compound	symmetry	case	functional	remark	result
Al3PAsSb	P3m1	S_As (site 1 of 2), substitution level 1/8	r2SCAN+D4	-	theoretical gap between filled and empty levels 0.000 eV
Ti5Sn	Cmmm	(100) surface, 6.0 Å film	r²SCAN	-	mean distance to the nearest neighbour 2.769 Å; distance between the film's outermost nuclei 4.284 Å; shortest distance between two atoms 2.735 Å
La2Pd6P	R-3m	-	HSE06	doubtful: it includes the strain energy of another functional's geometry	energy of formation -1.05 eV/atom
Hf5IrGa2	Fmmm	neutral V_Ir, simulation box of 32 atoms	HISS	-	density of states within about 0.4 eV of the Fermi level 0.670 states/eV per atom
Mg2Rh	I4/mmm	-	PBEsol	-	density of states within about 0.2 eV of the Fermi level 0.327 states/eV per atom; mean Fermi velocity 7.329 10⁵ m/s
WSnS4	Pmmn	2D form, 4L	HISS	-	work function 6.36 eV
HfZrS3Te	P-3m1	Cl_S (site 3 of 3), substitution level 1/18	HSE06+D3(BJ)	-	density of states within about 0.4 eV of the Fermi level 0.227 states/eV per atom
ScIn6GaN8	C2/m	neutral In vacancy (site 2 of 3), 32-atom cell	r²SCAN	-	theoretical widest gap near the Fermi level 0.378 eV; theoretical gap between filled and empty levels 0.000 eV